| Crystal | Symmetry | System | Functional | Remark | Result |
|---|---|---|---|---|---|
| 2H-MoS₂ (space group P63/mmc) with N replacing 1.56% of the S atoms (5.8×10²⁰ cm⁻³) | - | bulk layered crystal, periodic array of neutral dopants, at the undoped r2SCAN+rVV10 lattice, no spin-orbit coupling | TASK on r²SCAN+rVV10 geometries | not checked against measurements; the band edge that is followed isn't the host's outermost in this method | theoretical undoped host band gap 1.226 eV |
| a-InGaZnO₄ surface at a coverage of 6.9 OH/nm² | - | band of the symmetric C-H stretch of CH3 bonded to Si (3 modes per cell) at the reacting site after the step O-H* + SiMe3(NMe2) → O-SiMe3* + HNMe2, 1.2 nm² cell | GGA-PBEsol | not checked against measurements; one small patch, and a learned potential made the glass; the product may have lower forms; rough, from few k-points | infrared intensity per cell, sum of the two in-plane polarizations 37 km/mol |
| hexagonal indium nitride | - | Er at the In position, with chemical potentials relative to the elements of 0 eV for Er and 0 eV for In | r²SCAN with HSE06 band edges | an unsure finite-size correction; the guest's 4f shell is frozen; not checked against measurements | energy of formation for net charge 0 with the electron chemical potential at the VBM -3.17 eV; ΔH_f (E_F = E_VBM + E_g/2) -3.17 eV |
| amorphous phase of In-Ga-Zn-O with 1:1:2 cation stoichiometry | - | O atom (bonded to 2 In and 1 Ga; 3.39 Å from the defect) at interstitial H (charge +1; as a hydroxyl; nearest metals Zn at 2.3 Å, Zn at 2.4 Å, Ga at 2.8 Å, Zn at 3.1 Å and Ga at 3.2 Å) | r²SCAN | not checked against measurements; a learned potential made the glass; without the cell's charged background, about 0.2 eV higher per unit of positive charge; with the core hole its sign may differ | O 1s BE shift (initial state only) vs. mean O BE of the defect-free film -0.04 eV; initial-state ΔBE(O 1s) vs. the same atom without the defect -0.01 eV |
| clean α-Al₂O₃(0001) | - | surface Al atom (bonded to H and 3 O; 0.5 Å above the adsorbate-free surface's top heavy atom) beside the adsorbed product of the step SiH3* → SiH2* + H* (earlier: SiH3(NiPr2) dissociates at its bond to NiPr2), coverage 0.73 per nm² | HSE06 ΔSCF on r²SCAN+rVV10 geometries | its lab check passed, but had no case like this; its calibration, in a metal, may not carry over; the product may have lower forms | E_B(Al 2p3/2) (adsorbate-free surface E_vac = 0, calibrated to one experimental line) 77.33 eV |
| cubic SrTiO3 | Pm-3m | P on O's site | r²SCAN with HSE06 band edges | a charge may not be stable; a further charge may be stable; this method missed its lab check | max. stable charge state q 7 e |
| amorphous SiOₓ with x = 1.75 (modelled as Si40O70) | - | reaction Si-Si + HBr → Si-Br + H-Si of one molecule with one Si-Si bond, at one 2.37 Å bond picked for a low transition state, with the attacked Si bonded to 3 O and 1 Si, and the leaving Si to 3 O and 1 Si at angles of 107°, 110° and 112° to the bond | transition-state theory on r²SCAN+rVV10 | not checked against measurements; the glass is a bond-switching model; other bonds change too; no tunnelling or back reaction | log10 of the frequency factor in s⁻¹ at 900 °C, zero-point term included 12.6 |
| baddeleyite (zirconia) | - | Si–Ta complex (Si_Zr–Ta_Zr), charge 0, spin 1/2, about C1 symmetry, nucleus: Ta with 7 O at 1.95 to 2.27 Å, part of the defect, 3.74 Å from the atom with the most spin | r²SCAN on HSE06 geometries | this charge is never the stable one | atomic spin population (Voronoi partitioning) 0.012 electrons |
| product complex of the vapor-phase ligand redistribution WCl₅ + Al(C₂H₅)₃ → W(C₂H₅)Cl₄ + Al(C₂H₅)₂Cl | - | doublet | ωB97X-D3(BJ) | - | Al–Cl distance (bond formed in the reaction) 2.27 Å; MBO of the Al–Cl bond that forms in the reaction 0.66 |
| a-GaZnO (Ga:Zn = 1:5) | - | Zn atom (bonded to 4 O at 1.90 to 2.01 Å), defect-free, quenched sample 4 | r²SCAN | such values missed their lab check; a learned potential made the glass; the sign means little, as η is near 1 | ⁶⁷Zn quadrupole coupling constant (C_Q) -11.7 MHz; asymmetry parameter of the nuclear quadrupole interaction 0.95 |
| dissociation of adsorbed SiH₃Cl into adsorbed SiH₂Cl and H on the Cl-covered, Si-terminated CoSi₂(111) surface (9.9 Cl nm⁻²) | - | 1.12 nm² cell | optB88-vdW//rev-vdW-DF2 | the same calculation in rev-vdW-DF2 missed its lab check on clean surfaces' barriers; the layer has a lower arrangement that the search missed; the surface itself rearranges; the layer rearranges into a higher form than its reference, and a lower one may exist; may include a further rebuilding of the surface; DFT didn't follow the whole path; the clean surface's value is doubtful | difference in gas-referenced transition-state energy between the covered and clean surfaces (covered − clean) 1.06 eV |
| diamond cubic Si | Fd-3m | Ga on Si's site next to interstitial Cr, in its lowest form at each charge | DD-r²SCAN | - | minimum principal component of the elastic dipole tensor, charge state +1, Fermi level at the valence band maximum (positive for expansion) 3.8 eV; elastic dipole P_mid (intermediate eigenvalue, positive for outward expansion of the crystal), charge +1, E_F = VBM 6.4 eV; maximum principal elastic dipole, charge +1, E_F − E_VBM = 0 (positive for expansion) 9.1 eV |
| Pca2₁ HfO₂ with 6.25% Sc on cation sites, compensated by vacancies on 1.56% of O sites | - | clamped to the polar phase's (111) plane at -3% biaxial strain, in its own lowest orientation, one quasi-random Hf30Sc2O63 cell | r²SCAN+rVV10 | - | volume per cation site 32.01 Å^3; σ_∥ (mean in-plane stress, tensile positive) -13.4 GPa |
| the reaction Al(CH3)* → Al* + CH3* on Al-terminated Al3Ti(110) precovered with 5.7 Al(CH3) per nm² | - | 1.4 nm² cell | optB88-vdW//rev-vdW-DF2 | the same calculation in rev-vdW-DF2 missed its lab check on clean surfaces' barriers; the layer has a lower arrangement that the search missed; the barrier may be too high, as the path starts above the reactants' lowest state; the saddle has no imaginary mode on a rigid slab; the search may have missed a lower arrangement of the layer | forward barrier E_a,fwd, referenced to the adsorbed reactant 0.66 eV; difference in gas-referenced transition-state energy between the covered and clean surfaces (covered − clean) -0.23 eV |
| otherwise H-covered diamond(111) | - | reaction PH3(g) → PH2* + H* (dissociative adsorption) at two neighbouring top atoms (bare C and bare C), 0.88 nm² cell | transition-state theory on HSE06-D3(BJ)//r²SCAN+rVV10 | r2SCAN+rVV10 missed its lab check on barriers; a spin crossing wasn't calculated; a structure isn't fully relaxed; its electronic state is in doubt | lg(r/s⁻¹) per free surface site, gas → TS, 1 Torr, 700 °C 4.4; lg(r/s⁻¹) per free surface site, gas → TS, 1 Torr, 900 °C 4.3; lg(r/s⁻¹) per free surface site, gas → TS, 1 Torr, 1100 °C 4.3 |
| ZnTe | F-43m | Al on Zn's site next to P on Te's site, charge 0, C3v symmetry | PBEsol at r²SCAN's lattice | the defect has a further local mode, which wasn't calculated; further local modes may be missing | defect bond length d_Al-P from a single-k-point calculation in the 64-site supercell 2.361 Å |